According to r2SCAN+rVV10, monoclinic ordered CuAlTe1.5S0.5 (space group C2) has a volume of 25 Å³ per atom.